harmonic transition-state theory on rev-vdW-DF2 predicts that the elementary step Mo(CO)6* → Mo(CO)5* + CO* on Mo(110) at an O precoverage of 11.4 nm⁻² (1.75 nm² cell) (remark: this method missed its lab check on clean surfaces' barriers; the layer rearranges into a higher form than its reference, and a lower one may exist; the layer has a lower arrangement that the search missed; may be too fast, as any rise to the separated fragments isn't counted) has a log10 of the forward rate constant in s⁻¹ (200 °C) of 6.6, a log10 of the forward rate constant in s⁻¹ (300 °C) of 7.7 and a log10 of the forward rate constant in s⁻¹ (400 °C) of 8.4.
ωB97M-V//r2SCAN+rVV10 with a CCSD(T) cluster correction predicts that the reaction Si-H* + SiHCl3 → Si-Cl* + SiH2Cl2 on Si0.5Ge0.5(100)-(2×1), with one H on each dimer atom (1.22 nm² cell) (remark: r2SCAN+rVV10 missed its lab check on barriers; one random arrangement of the alloy) has a transition-state energy (relative to the separated reactants) of 1.36 eV.
r2SCAN ΔSCF on r2SCAN+rVV10 geometries gives an O atom (bonded to H and C; donating an H bond to O) of intact adsorbed acetylacetone (enol) on clean Cu(111) (coverage 1.14 per nm²) (remark: its lab check passed, but had no case like this) a core-level O 1s binding energy (from the Fermi level, calibrated to one measured line) of 532.95 eV.
r2SCAN ΔSCF on r2SCAN+rVV10 geometries predicts that a Si atom (in C6H15O3Si; bonded to 3 O, and to O of the surface) of reacted Si(OEt)4 (split into C6H15O3Si (on O) and C2H5O (on Si)) on dried amorphous SiO2, with strained, exposed Si and 1.4 free OH per nm² (coverage 0.69 per nm²) (remark: not checked against measurements; one small patch, and a learned potential made the glass; the surface is metastable, as it has a lower form; other products may be lower) has a core-level Si 2p3/2 binding-energy shift (relative to Si bonded to 4 O in gaseous Si(OEt)4) of 0.74 eV, an initial-state part of the Si 2p3/2 shift (relative to Si bonded to 4 O in gaseous Si(OEt)4) of 1.40 eV and a final-state (screening) part of the Si 2p3/2 shift (relative to Si bonded to 4 O in gaseous Si(OEt)4) of -0.66 eV.